{"formula": "tetragonal Cs2SrCaSb2", "sg": "P-4m2, #115", "xc": "r²SCAN", "r2SCAN band gap without spin-orbit coupling [eV]": 2.01}